Calculated properties

At the PET-OMAD-S (machine-learned potential) level, NbLi₄O₄ (#87) (+0.5% biaxial strain in the (001) plane) shows a strain energy of 0.303 meV/atom and an avg. in-plane stress (+ = tension) of 0.909 GPa.

According to MACE-MPA-0 (machine-learned potential), ordered NiGe₀.₅Si₀.₅ (#31) has a Voigt–Reuss–Hill shear modulus of 63.50 GPa, a VRH-averaged elastic modulus E of 166.6 GPa, a ν_VRH of 0.312, an isotropic aggregate V_P of 5.742 km s⁻¹, a speed of sound (shear waves, polycrystal) of 3.002 km s⁻¹ and a Debye characteristic temperature from elastic data of 426.9 K.

According to PBE+D3(BJ), ordered Ti₀.₅Zr₀.₅S₂ (#164) (+1.2% biaxial strain in the (0001) plane) has a strain energy of 2.327 meV/atom and an avg. in-plane stress (+ = tension) of 1.908 GPa.

At the MACE-MPA-0 (machine-learned potential) level, H3Cu2O3Cl (R-3m) (+1.6% biaxial strain in the (10-10) plane) shows a strain energy of 1.140 meV/atom and an avg. in-plane stress (+ = tension) of 1.075 GPa.

According to PBE+D3(BJ), SnCdO2 (P4mm) has an average volume per atom of 17.0 Å3/atom.

According to r2SCAN, AlGa₃In₂P₆ (#8) (at 9 GPa) has an average volume per atom of 18.4 Å3/atom.

At the HSE06@PBE level, SiCl₃ (#12) (+6.75% shear strain between [010] and [100]) shows a computed band gap of 6.10 eV.

At the PBEsol level, SnLi₄H₄ (#87) shows an electronic density of states near the Fermi level (within about 0.2 eV) of 0.158 states/eV per atom.

According to PBE, triclinic Al₁₁Mn₄ (+2.4% biaxial strain in the (100) plane) has a computed band gap of 0.00 eV.

At the PBE level, Si₃Ge₂Sn (#44) (+1% biaxial strain in the (001) plane) shows a d_max from Sn to its first coordination shell of 2.624 angstrom and an ε_zz (z normal to the (001) plane) of -0.766 %.

At the PET-OMat-S (machine-learned potential) level, GeY2S4 (I-4m2) (remark: without LO-TO splitting) shows a top zone-centre optical mode of 263 cm⁻¹.

According to PBEsol, InSc3Al2N6 (P3m1) has a mass density of 4.070 g/cc, a mean nearest-neighbor separation of 2.005 angstrom, a lattice parameter a of 3.329 angstrom, a c of 16.48 angstrom and an average of the 4 shortest interatomic distances from the Sc site of 2.070 angstrom.

At the PBEsol level, dititanium trioxide (#167) (on the lattice of In2O3) (remark: doubtful) shows an electronic density of states near the Fermi level (within about 0.2 eV) of 0.171 states/eV per atom.

According to r2SCAN, WTa₂CN₂ (#6) (+3.6% uniaxial strain along [001]) has an electronic density of states near the Fermi level (within about 0.2 eV) of 0.137 states/eV per atom, a strain energy of 19.01 meV/atom and a uniaxial stress σ (positive in tension) of 15.06 GPa.

At the LDA level, ordered AlAs₀.₅Sb₀.₅ (#156) (+2% uniaxial strain along [1-100]) shows a lattice parameter a of 4.207 angstrom, a c of 13.64 angstrom, a mass density of 4.035 g/cc, a mean nearest-neighbor separation of 2.520 angstrom, a minimum first-shell distance around As of 2.459 angstrom and a d_max from As to its first coordination shell of 2.537 angstrom.

According to PBEsol, ZnMgGe₂O₆ (#146) (on the lattice of MgZnSn2O6) has a C13 of -21.56 GPa, a C33 of 8.37 GPa, a C44 of 27.13 GPa, a ν_VRH of 0.075, an isotropic aggregate V_P of 3.738 km s⁻¹ and a speed of sound (shear waves, polycrystal) of 2.533 km s⁻¹.